Calculated properties

At the r²SCAN level, ZrWVN₂ (Cc) shows a mean distance from the V site to its 4 nearest neighbours of 2.077 Å.
At the r²SCAN level, V₂NbC₂ (C2/c) shows a mean distance from the V site to its 4 nearest neighbours of 2.049 Å.